Computed values

La<sub>2</sub>ZnIn in P4/mmm was studied in HSE12, where its density of states within about 0.2 eV of the Fermi level equals 0.527 states/eV per atom and its mean Fermi velocity equals 4.125 10⁵ m/s.
Ti3Ta2NbGe4 in Amm2 was studied in PET-OMat-S (machine-learned potential), where its shear modulus (Hill average) equals 90.72 GPa, its Young's modulus (Hill average) equals 228.9 GPa, its highest zone-centre vibration of the computed cell equals 309.1 cm⁻¹, its energy of mixing from Ti3Ta3Ge4 and Ti3Nb3Ge4 in the Amm2 structure equals -9.482 meV/atom, its Poisson's ratio (Hill average) equals 0.261 and its longitudinal speed of sound in a polycrystal equals 5.590 km/s.